Computed values

alpha-WB (space group I41/amd), (100) surface, 4.7 Å film | HSE06 hybrid DFT | E_vac − E_F 4.54 eV
Ta₅W₄Zn (space group P4/mmm), (101) facet, film 6.3 angstroms in thickness | DFT (PBEsol) | E_vac − E_F 4.15 eV
CoPt₅ (space group Cmmm), (100) facet, film 7.7 angstroms in thickness | r2SCAN meta-GGA | E_vac − E_F 5.42 eV
RuCo4Ni2 (space group I4mm), (100) surface, 3.8 Å film | DFT (PBEsol) | E_vac − E_F 4.54 eV
ZrPtGe (space group Pnma), (001) surface, 7.7 Å film | DFT (PBEsol) | E_vac − E_F 4.04 eV
MnAgZn (space group P4/nmm), (110) surface, 3.9 Å film | DFT (PBEsol) | E_vac − E_F 4.55 eV
CaPdCuGa₂ (space group I-4m2), (100) facet, film 8.5 angstroms in thickness | r²SCAN-L | E_vac − E_F 3.78 eV
Rh₂AsBi (space group P2₁/c), (100) facet, film 7.6 angstroms in thickness | WC | E_vac − E_F 4.37 eV
Sc₂SbTe (space group R-3m), (11-20) facet, film 4.1 angstroms in thickness | DFT-LDA | E_vac − E_F 3.90 eV
MgNiP (space group P4/nmm), (100) surface, 5.6 Å film | HSE06 hybrid DFT | E_vac − E_F 4.19 eV
TiMo₃ (space group Cmmm), (010) facet, film 11.2 angstroms in thickness | HSE06 hybrid DFT | E_vac − E_F 4.56 eV
RhPd5 (space group P4/mmm), (101) surface, 8.0 Å film | HSE06 hybrid DFT | E_vac − E_F 4.82 eV